Computed values

r²SCAN run on cubic LiTl3F6 [Fm-3m] finished: electron DOS effective mass = 5.1 mₑ, CB effective density of states at 300 K = 2.9e+20 cm⁻³, gap to the next-higher conduction band = 1.83 eV, valence-band hole effective mass = 2.1 mₑ, valence band DOS mass = 12 mₑ, hole effective density of states (Nv) at 300 K = 1e+21 cm⁻³
r²SCAN run on Ca2AuZn2As3 [P63/mmc] finished: spectral reflectance R(λ) at 450 nm = 45 %, spectral reflectance R(λ) at 550 nm = 43 %, spectral reflectance R(λ) at 633 nm = 37 %, spectral reflectance R(λ) at 650 nm = 36 %
r²SCAN run on Au5SiSb [P4/mmm] finished: average QTAIM atomic volume of Au = 20.2 Å^3, average QTAIM atomic volume of Si = 11.0 Å^3, average QTAIM atomic volume of Sb = 19.6 Å^3
r²SCAN run on ZrCoNi2 [P4/mmm] finished: electric field gradient Vzz at Zr = -0.60 ×10²¹ V/m², Zr-site field-gradient asymmetry parameter = 0.00, size of the Zr NMR quadrupolar coupling CQ = 2.57 MHz, highest nuclear quadrupole resonance frequency of zirconium = 0.770 MHz, electric field gradient Vzz at Co = -0.97 ×10²¹ V/m², Co-site field-gradient asymmetry parameter = 0.00